{"formula": "zinc-blende ZnS", "sg": "F-43m", "case": "interstitial Ta", "xc": "G₀W₀@r²SCAN + r²SCAN relaxation energies", "remark": "a lower state may be missing; spin-orbit coupling matters here, and is left out; less sure for a partly filled d or f shell; a charge may not be stable; an unsure finite-size correction; the host's gap may be too narrow; not converged with the cell's size; not checked against measurements", "E(+5/+4) - E_VBM [eV]": 0.44}
{"formula": "rhombohedral perovskite AlLaO3", "case": "Mn incorporated on the Al sublattice, most stable configuration of each charge state", "xc": "HSE", "remark": "not checked against measurements", "E(+1/0) - E_VBM [eV]": 2.59}
{"formula": "TiZrPb2O6", "sg": "#160", "case": "Fe incorporated on the Ti sublattice", "xc": "HSE", "remark": "less sure for a partly filled d or f shell; the carriers may be the host's own; a charge may not be stable; the host's gap is unsure; this method missed its lab check", "E(−1/−4) - E_VBM [eV]": 2.68, "E_CBM - E(−1/−4) [eV]": 1.24}
{"formula": "2H-MoTe2", "sg": "P63/mmc", "case": "I on Te's site", "xc": "HSE", "remark": "this method missed its lab check", "E(+1/0) - E_VBM [eV]": 0.78, "E_CBM - E(+1/0) [eV]": 0.43, "E(0/−1) - E_VBM [eV]": 1.07, "E_CBM - E(0/−1) [eV]": 0.14}
{"formula": "ordered Sc0.125Al0.875N", "sg": "#8", "case": "vanadium incorporated on the Al sublattice, ordered alloy, Wyckoff position 2a, coordinated by 4 N at an average distance of 1.91 Å", "xc": "HSE", "remark": "less sure for a partly filled d or f shell; the host's gap may be too narrow; this method missed its lab check", "E(+2/+1) - E_VBM [eV]": 1.43, "E_CBM - E(+2/+1) [eV]": 3.91, "E(+1/0) - E_VBM [eV]": 2.46, "E_CBM - E(+1/0) [eV]": 2.89, "E(0/−1) - E_VBM [eV]": 4.27, "E_CBM - E(0/−1) [eV]": 1.08}
{"formula": "α-quartz SiO2", "sg": "P3221", "case": "Mg on Si's site next to interstitial H, in its lowest form at each charge", "xc": "r²SCAN", "remark": "not checked against measurements", "E(0/−1) - E_VBM [eV]": 1.29, "shift per unit pressure of the (0/-1) defect level measured from the valence band edge, E_T − E_V [meV/GPa]": -31, "pressure coefficient of the energy separation from the (0/-1) level up to the CBM [meV/GPa]": 124}
{"formula": "Al7BN8", "sg": "Cm", "case": "interstitial Zn, an ordered alloy", "xc": "DD-RSH-CAM", "remark": "a lower state may be missing; the guest may have taken a host atom's site; this method missed its lab check", "E(+1/0) - E_VBM [eV]": 3.73, "E_CBM - E(+1/0) [eV]": 2.17}
{"formula": "cubic Y2O3", "sg": "Ia-3", "case": "Ir on Y's site, on the 8a site with 6 O neighbours at a mean 2.28 Å", "xc": "DD-RSH-CAM", "remark": "spin-orbit coupling matters here, and is left out; less sure for a partly filled d or f shell; the host's gap may be too wide", "E(0/−1) - E_VBM [eV]": 5.38}
{"formula": "wurtzite CdS", "sg": "#186", "case": "Li interstitial", "xc": "DD-RSH-CAM + a hydrogenic model with r²SCAN's band mass", "remark": "a lower state may be missing; this method missed its lab check", "E(+1/0) - E_VBM [eV]": 2.78, "E_CBM - E(+1/0) [eV]": 0.03, "measured": "CdS (P63mc): defect level below the conduction band 28 meV (for Li, donor, interstitial), defect level below the conduction band 28.6 meV (for Li, interstitial donor)"}
{"formula": "ordered In0.25Al0.75As", "sg": "#215", "case": "Pt interstitial, ordered alloy", "xc": "DD-RSH-CAM", "remark": "a lower state may be missing; spin-orbit coupling matters here, and is left out; less sure for a partly filled d or f shell; a charge may not be stable; this method missed its lab check", "E(0/−1) - E_VBM [eV]": 2.18, "E_CBM - E(0/−1) [eV]": 0.07}
{"formula": "Al2MgO4 spinel", "case": "Zn incorporated on the Al sublattice", "xc": "HSE", "remark": "a lower state may be missing; the host's gap may be too narrow; not checked against measurements", "E(+1/0) - E_VBM [eV]": 0.74, "E_CBM - E(+1/0) [eV]": 6.44, "E(0/−1) - E_VBM [eV]": 1.40, "E_CBM - E(0/−1) [eV]": 5.78}
{"formula": "wurtzite AlN", "case": "H–Hf complex (H_i–Hf_Al), most stable configuration of each charge state", "xc": "r²SCAN", "remark": "not checked against measurements", "E(0/−1) - E_VBM [eV]": 4.81, "shift per unit pressure of the (0/-1) defect level measured from the valence band edge, E_T − E_V [meV/GPa]": 14, "pressure coefficient of the energy separation from the (0/-1) level up to the CBM [meV/GPa]": 28}